Calculations on an O atom (bonded to 3 In and 1 Zn; to 3 In without the defect; 3.03 Å from the defect) at an O vacancy holding one H (charge +1; as H on metal; the missing O was bonded to 4 In; nearest metals In at 2.0 Å, In at 2.4 Å, In at 2.5 Å, In at 2.7 Å and Zn at 3.1 Å) in amorphous In-Zn oxide (In:Zn = 5:1) with r2SCAN (remark: such values missed their lab check; a learned potential made the glass) yield a ¹⁷O quadrupole coupling constant (C_Q) of -2.86 MHz and an asymmetry ηQ of the quadrupole coupling tensor of 0.12.
Calculations on an O atom (bonded to 3 Ga; to 4 Ga without the defect; 2.19 Å from the defect) at an O vacancy (charge +2; the missing O was bonded to 3 Ga; nearest metals Ga at 2.1 Å, Ga at 2.1 Å, Ga at 2.2 Å, Ga at 3.1 Å and Ga at 3.1 Å) in amorphous Ga2O3 with r2SCAN (remark: such values missed their lab check; a learned potential made the glass) yield a ¹⁷O quadrupole coupling constant (C_Q) of 4.05 MHz and an asymmetry ηQ of the quadrupole coupling tensor of 0.29.
Calculations on an O atom (bonded to 2 In and 1 Zn; 3.25 Å from the defect) at an O vacancy holding one H (charge +1; as H on metal; the missing O was bonded to 1 In and 2 Zn; nearest metals Zn at 1.9 Å, In at 1.9 Å, Zn at 2.4 Å, In at 3.4 Å and In at 3.5 Å) in amorphous indium zinc oxide with an atomic In:Zn ratio of 2:1 with HSE06 on r2SCAN geometries (remark: such values missed their lab check; a learned potential made the glass) yield a ¹⁷O quadrupole coupling constant (C_Q) of 4.55 MHz.
Calculations on an O atom (bonded to 2 In and 1 Zn; 3.06 Å from the defect) at an O vacancy holding two H (charge +2; as one H on metal and a hydroxyl; the missing O was bonded to 2 In and 1 Ga; nearest metals Ga at 1.8 Å, In at 2.3 Å, In at 2.4 Å, Zn at 3.4 Å and Zn at 3.7 Å) in a-InGaZnO (In:Ga:Zn = 5:1:6) with LAK on r2SCAN geometries (remark: such values missed their lab check; a learned potential made the glass) yield a ¹⁷O quadrupole coupling constant (C_Q) of 5.87 MHz.
Calculations on an O atom (bonded to 2 Ga and 2 Zn at 1.86 to 2.10 Å) in amorphous Ga-Zn oxide (Ga:Zn = 1:1) (defect-free, quenched sample 7) with LAK on r2SCAN geometries (remark: such values missed their lab check; a learned potential made the glass; the sign means little, as η is near 1) yield a ¹⁷O quadrupole coupling constant (C_Q) of 2.18 MHz.
Calculations on an O atom (bonded to 3 Ga; 3.14 Å from the defect) at interstitial H (charge -1; as a hydroxyl; nearest metals Ga at 2.4 Å, Ga at 2.7 Å, In at 2.7 Å, Ga at 2.8 Å and In at 3.2 Å) in amorphous indium gallium oxide with an atomic In:Ga ratio of 1:5 with r2SCAN (remark: such values missed their lab check; a learned potential made the glass; it may ionize in a larger cell; metals trap two of the electrons, and in HSE06 such forms are almost never as stable as charge +1) yield a ¹⁷O quadrupole coupling constant (C_Q) of 4.28 MHz and an asymmetry ηQ of the quadrupole coupling tensor of 0.35.
With LAK on r2SCAN geometries, we obtain for an O atom (neighbours Ga at 1.88 Å (which has 4 O), Ga at 1.88 Å (4 O), Ga at 2.03 Å (5 O); 3.34 Å from the defect) at an O vacancy (charge 0; the missing O was bonded to 2 Ga and 2 Zn; nearest metals Zn at 2.1 Å, Ga at 2.2 Å, Ga at 2.2 Å, Zn at 2.3 Å and Ga at 3.5 Å) in amorphous gallium zinc oxide with an atomic Ga:Zn ratio of 2:1 (remark: such values missed their lab check; a learned potential made the glass) a ¹⁷O quadrupole coupling constant (C_Q) of 5.36 MHz and an asymmetry ηQ of the quadrupole coupling tensor of 0.13.
With r2SCAN, we obtain for an O atom (bonded to 3 Zn; 2.98 Å from the defect) at interstitial H (charge +1; as a hydroxyl; nearest metals Zn at 2.5 Å, Ga at 2.5 Å, Zn at 2.6 Å, Zn at 2.9 Å and Zn at 3.1 Å) in amorphous gallium zinc oxide with an atomic Ga:Zn ratio of 1:2 (remark: such values missed their lab check; a learned potential made the glass) a ¹⁷O quadrupole coupling constant (C_Q) of 4.39 MHz and an asymmetry ηQ of the quadrupole coupling tensor of 0.35.
Calculations on an O atom (bonded to 1 In and 3 Zn at 1.99 to 2.08 Å) in amorphous In-Zn oxide (In:Zn = 1:5) (defect-free, quenched sample 3) with LAK on r2SCAN geometries (remark: such values missed their lab check; a learned potential made the glass) yield a ¹⁷O quadrupole coupling constant (C_Q) of -2.35 MHz.
Calculations on an O atom (bonded to 1 In and 2 Zn; 3.66 Å from the defect) at an O vacancy holding one H (charge +1; as H on metal; the missing O was bonded to 2 In, 1 Ga and 1 Zn; nearest metals Ga at 1.9 Å, In at 2.3 Å, Zn at 2.5 Å, In at 2.7 Å and In at 3.9 Å) in amorphous In-Ga-Zn oxide (In:Ga:Zn = 4:1:1) with LAK on r2SCAN geometries (remark: such values missed their lab check; a learned potential made the glass) yield a ¹⁷O quadrupole coupling constant (C_Q) of 4.91 MHz.
With r2SCAN, we obtain for an O atom (bonded to 4 In; 3.06 Å from the defect) at an O vacancy (charge +2; the missing O was bonded to 3 In; nearest metals In at 2.3 Å, In at 2.3 Å, In at 2.6 Å, In at 3.0 Å and In at 3.5 Å) in amorphous In2O3 (a-In2O3) (remark: such values missed their lab check; a learned potential made the glass; includes a lasting rearrangement of the glass) a ¹⁷O quadrupole coupling constant (C_Q) of 1.98 MHz and an asymmetry ηQ of the quadrupole coupling tensor of 0.78.
Calculations on an O atom (bonded to 2 In and 2 Ga; 2.91 Å from the defect) at an O vacancy (charge +2; the missing O was bonded to 2 In and 1 Ga; nearest metals In at 2.0 Å, In at 2.3 Å, Ga at 2.5 Å, In at 3.1 Å and In at 3.4 Å) in a-InGaZnO (In:Ga:Zn = 2:1:1) with HSE06 on r2SCAN geometries (remark: such values missed their lab check; a learned potential made the glass; includes a lasting rearrangement of the glass) yield a ¹⁷O quadrupole coupling constant (C_Q) of 3.44 MHz.
With LAK on r2SCAN geometries, we obtain for an O atom (bonded to 1 In and 2 Ga; to 1 In, 2 Ga and 1 Zn without the defect; 3.19 Å from the defect) at interstitial H (charge +1; as a hydroxyl; nearest metals Ga at 2.3 Å, In at 2.6 Å, In at 2.7 Å, In at 2.9 Å and In at 2.9 Å) in amorphous In-Ga-Zn oxide (In:Ga:Zn = 2:3:1) (remark: such values missed their lab check; a learned potential made the glass) a ¹⁷O quadrupole coupling constant (C_Q) of 4.71 MHz.
Calculations on an O atom (bonded to 2 In and 1 Ga at 1.89 to 2.13 Å) in amorphous indium gallium oxide with an atomic In:Ga ratio of 1:1 (defect-free quenched configuration #8) with LAK on r2SCAN geometries (remark: such values missed their lab check; a learned potential made the glass) yield a ¹⁷O quadrupole coupling constant (C_Q) of 3.04 MHz.
Calculations on an O atom (bonded to 2 In and 1 Ga; 2.47 Å from the defect) at an O vacancy (charge +2; the missing O was bonded to 2 In and 1 Ga; nearest metals Ga at 2.2 Å, In at 2.5 Å, Ga at 2.5 Å, In at 2.9 Å and In at 3.5 Å) in amorphous In-Ga oxide (In:Ga = 1:2) with LAK on r2SCAN geometries (remark: such values missed their lab check; a learned potential made the glass) yield a ¹⁷O quadrupole coupling constant (C_Q) of 5.30 MHz.
Calculations on an O atom (bonded to 1 In, 1 Ga and 1 Zn; 3.40 Å from the defect) at an O vacancy holding two H (charge +2; as one H on metal and a hydroxyl; the missing O was bonded to 1 In, 1 Ga and 1 Zn; nearest metals Zn at 1.9 Å, Ga at 1.9 Å, In at 2.3 Å, Ga at 3.3 Å and In at 3.7 Å) in a-InGaZnO (In:Ga:Zn = 3:2:1) with LAK on r2SCAN geometries (remark: such values missed their lab check; a learned potential made the glass) yield a ¹⁷O quadrupole coupling constant (C_Q) of 4.58 MHz.
Calculations on an O atom (neighbours Ga at 1.80 Å (which has 4 O), Ga at 1.82 Å (4 O), In at 2.20 Å (6 O); 2.54 Å from the defect) at an O vacancy (charge +2; the missing O was bonded to 1 In and 2 Ga; nearest metals Ga at 2.6 Å, In at 2.7 Å, In at 2.9 Å, Ga at 2.9 Å and Ga at 3.5 Å) in amorphous indium gallium oxide with an atomic In:Ga ratio of 2:1 with LAK on r2SCAN geometries (remark: such values missed their lab check; a learned potential made the glass; includes a lasting rearrangement of the glass) yield a ¹⁷O quadrupole coupling constant (C_Q) of 4.90 MHz and an asymmetry ηQ of the quadrupole coupling tensor of 0.28.
With r2SCAN with semicore states, we obtain for an O atom (bonded to 2 In and 2 Zn at 1.95 to 2.16 Å) in amorphous indium zinc oxide with an atomic In:Zn ratio of 1:2 (defect-free quenched configuration #5) (remark: such values missed their lab check; a learned potential made the glass) a ¹⁷O quadrupole coupling constant (C_Q) of 2.31 MHz.
With HSE06 on r2SCAN geometries, we obtain for an O atom (bonded to 2 Ga and 1 Zn; 3.22 Å from the defect) at interstitial H (charge +1; as a hydroxyl; nearest metals Ga at 2.3 Å, Ga at 2.8 Å, Ga at 2.9 Å, Zn at 2.9 Å and Ga at 3.1 Å) in amorphous gallium zinc oxide with an atomic Ga:Zn ratio of 5:1 (remark: such values missed their lab check; a learned potential made the glass) a ¹⁷O quadrupole coupling constant (C_Q) of 6.13 MHz.
Calculations on an O atom (bonded to 1 In, 1 Ga and 1 Zn; 2.68 Å from the defect) at an O vacancy holding two H (charge +2; as one H on metal and a hydroxyl; the missing O was bonded to 1 In, 1 Ga and 1 Zn; nearest metals Ga at 1.7 Å, In at 2.3 Å, Zn at 2.4 Å, In at 3.3 Å and Zn at 3.4 Å) in a-InGaZnO (In:Ga:Zn = 2:1:2) with LAK on r2SCAN geometries (remark: such values missed their lab check; a learned potential made the glass) yield a ¹⁷O quadrupole coupling constant (C_Q) of 5.32 MHz.
Calculations on an O atom (bonded to 2 In and 1 Ga; 2.98 Å from the defect) at an O vacancy holding two H (charge +2; as one H on metal and a hydroxyl; the missing O was bonded to 1 In, 1 Ga and 1 Zn; nearest metals Ga at 2.0 Å, In at 2.2 Å, Zn at 2.2 Å, Ga at 3.2 Å and Ga at 3.8 Å) in a-InGaZnO (In:Ga:Zn = 1:4:1) with LAK on r2SCAN geometries (remark: such values missed their lab check; a learned potential made the glass) yield a ¹⁷O quadrupole coupling constant (C_Q) of 6.08 MHz.
With HSE06 on r2SCAN geometries, we obtain for an O atom (neighbours Ga at 1.86 Å (which has 4 O), In at 2.23 Å (5 O), In at 2.26 Å (6 O), In at 2.59 Å (6 O); 2.4 Å from the defect) at an O vacancy (charge +2; the missing O was bonded to 3 In and 1 Ga; nearest metals In at 1.9 Å, In at 2.2 Å, Ga at 2.4 Å, In at 2.6 Å and In at 3.3 Å) in amorphous indium gallium oxide with an atomic In:Ga ratio of 3:1 (remark: such values missed their lab check; a learned potential made the glass; the sign means little, as η is near 1) a ¹⁷O quadrupole coupling constant (C_Q) of 3.35 MHz and an asymmetry ηQ of the quadrupole coupling tensor of 0.82.
With HSE06 on r2SCAN geometries, we obtain for an O atom (neighbours Zn at 2.03 Å (which has 4 O), In at 2.10 Å (5 O), Zn at 2.17 Å (5 O), In at 2.17 Å (6 O); 3.36 Å from the defect) at an O vacancy (charge 0; the missing O was bonded to 2 In and 2 Zn; nearest metals Zn at 1.4 Å, In at 1.8 Å, Zn at 1.9 Å, In at 2.5 Å and In at 3.5 Å) in a-InGaZnO (In:Ga:Zn = 2:1:3) (remark: such values missed their lab check; a learned potential made the glass) a ¹⁷O quadrupole coupling constant (C_Q) of 2.10 MHz and an asymmetry ηQ of the quadrupole coupling tensor of 0.57.
Calculations on an O atom (bonded to 4 Zn; 3.25 Å from the defect) at interstitial H (charge -1; as a hydroxyl; nearest metals Zn at 2.3 Å, Zn at 2.4 Å, Zn at 2.5 Å, Ga at 2.5 Å and Zn at 2.7 Å) in amorphous gallium zinc oxide with an atomic Ga:Zn ratio of 1:5 with LAK on r2SCAN geometries (remark: such values missed their lab check; a learned potential made the glass; metals trap two of the electrons, and in HSE06 such forms are almost never as stable as charge +1; includes a lasting rearrangement of the glass) yield a ¹⁷O quadrupole coupling constant (C_Q) of 0.98 MHz.